[r2SCAN] InAl₂N₃ (P3̄m1, #164), +3% uniaxial strain along [1-100]: lattice constant a = 3.062 Å, lattice constant c = 7.437 Å, density = 5.919 g/cm³, mean distance to the nearest neighbour = 2.083 Å, shortest distance from N to its first shell of neighbours = 2.043 Å, longest distance from N to its first shell of neighbours = 2.297 Å
[r2SCAN] Na₃AgBr₃I (Cm, #8): lattice constant a = 9.419 Å, lattice constant b = 9.338 Å, lattice constant c = 7.921 Å, density = 3.169 g/cm³, mean distance to the nearest neighbour = 2.777 Å, β of the conventional cell = 125.2 °
[r2SCAN] HgZn₃Se₂Te₂ (R3m, #160): lattice constant a = 4.237 Å, lattice constant c = 42.02 Å, density = 6.176 g/cm³, mean distance to the nearest neighbour = 2.553 Å
[HSE06] YTeF (R3̄m, #166): lattice constant a = 4.148 Å, lattice constant c = 29.50 Å, density = 5.338 g/cm³, mean distance to the nearest neighbour = 2.708 Å